Calculated properties

Compound & Space group & Case & Functional & Remark & Lattice thermal conductivity at 200 K [W/(m K)] & Lattice thermal conductivity at 400 K [W/(m K)] & Lattice thermal conductivity at 600 K [W/(m K)] \\
\hline
4H-SiC & P63mc & Ga on Si's site, 4H polytype, hexagonal (h) Si site, charge -1, no free-carrier scattering, 1e20 defects/cm³, averaged over directions & HSE06 (partly with r2SCAN force constants) + T-matrix and Boltzmann transport & the same calculation in r2SCAN missed its lab check on dopants that give free carriers; the defect's scattering is probably a little low; from a small supercell, whose images affect the defect strongly & 392 & 163 & 109 \\